r2SCAN+rVV10 shifted to the HSE06 gap run on Al1 Sb3 Sr3 (Pnma) finished: theoretical onset energy in excess of the band gap Eg = 0.38 eV, direct absorption edge (α = 10 μm⁻¹) = 2.16 eV, 589 nm absorption coefficient due to k-conserving transitions = 6.1 per μm, η_max of an ideal 0.5 μm thick solar cell (direct transitions only) = 18.2 %
r2SCAN shifted to the HSE06 gap run on Li3 Se6 U1 Y2 (C2/m) finished: theoretical onset energy in excess of the band gap Eg = 0.04 eV, direct absorption edge (α = 10 μm⁻¹) = 1.75 eV, 589 nm absorption coefficient due to k-conserving transitions = 4.0 per μm, η_max of an ideal 0.5 μm thick solar cell (direct transitions only) = 29.5 %